DFT results

Calculations on a (010) film of Co2 La1 Zn5 (about 7 Å thick, orientation given in the ordered crystal's axes, with cadmium in place of the outermost zinc) with TM yield a work function of 3.9 eV.
Calculations on a tetragonal Ag4 Ba1 Sb2(100) slab (P4$_{2}$/mnm, tetragonal) (4.2 Å thick film) with r²SCAN+SOC yield a work function of 4.0 eV.
With DFT (r2SCAN), we obtain for the (0001) surface of Ca3Mg4 (P63/m) (5.4 Å film) a work function of 3.2 eV.
Calculations on the (010) surface of Hf3ZrC2N2 (C2/m) (6.5 Å film) with hybrid DFT (HSE06) yield a work function of 3.2 eV.
Calculations on a tetragonal Ir1 Mg1 Pt1 Ti1(100) slab (I$\bar{4}$m2, tetragonal) (10.3 Å thick film) with DFT-PBEsol yield a work function of 4.5 eV.
With DFT (LDA), we obtain for a trigonal Ga2 Pt2 Rh1(0001) slab (P$\bar{3}$m1, trigonal) (10.4 Å thick film) a work function of 5.2 eV.
Calculations on a tetragonal Ni1 P1 Rh1(100) slab (P4/nmm, tetragonal) (3.5 Å thick film) with DFT (LDA) yield a work function of 5.1 eV.
With DFT (r2SCAN), we obtain for a hexagonal C2 S1 Sb1 Zr4(11$\bar{2}$0) slab (P$\bar{6}$m2, hexagonal) (5.1 Å thick film) a work function of 3.6 eV.
Calculations on the (10-11) surface of Sc4Co2Cu (R-3m) (11.2 Å film) with DFT (r2SCAN) yield a work function of 3.0 eV.
With DFT (LDA), we obtain for a tetragonal Ag1 Mg1 Zn2(100) slab (I$\bar{4}$m2, tetragonal) (8.2 Å thick film) a work function of 4.2 eV.
With DFT-PBEsol, we obtain for a (110) film of Cu1 Ni1 Y1 (about 9 Å thick, orientation given in the ordered crystal's axes, with gold in place of the outermost copper) a work function of 3.7 eV.
With AM05, we obtain for an orthorhombic Ca1 In2 Ni1(001) slab (Cmcm, orthorhombic) (11.3 Å thick film) a work function of 3.8 eV.